DFT (PBEsol) gives the (11-20) surface plane of Ge<sub>2</sub>HfTiO<sub>6</sub> (No. 160) (slab thickness = 5.6 Å) an electron affinity of 3.08 eV. DFT (PBEsol) gives the (001) surface of SrSnF6 (Fm-3m) (17.5 Å film) an electron affinity of 4.03 eV. MGGAC predicts that a two-dimensional structure of SrGe<sub>2</sub>As<sub>2</sub> (No. 166) (2-layer stack) has an electron affinity of 3.77 eV. HSE06 hybrid DFT gives Li replacing Zn in a sheet of ZnMoO<sub>4</sub> (zinc molybdate) (substituted fraction x = 1/6) (remark: doubtful) an electron affinity of 8.68 eV. r2SCAN+rVV10 predicts that a two-dimensional structure of rhombohedral chromium(III) chloride (2-layer stack) has an electron affinity of 4.94 eV. HSE06 hybrid DFT predicts that the (010) surface of AuBiO2 (P21/m) (10.9 Å film) has an electron affinity of 3.14 eV. HSE06 hybrid DFT gives the (001) surface of SiSn (P4322) (8.9 Å film, hydrogen-capped) an electron affinity of 3.41 eV. EV93 predicts that the (110) surface plane of CdHgTe<sub>2</sub> (No. 122) (slab thickness = 9.2 Å) has an electron affinity of 3.59 eV.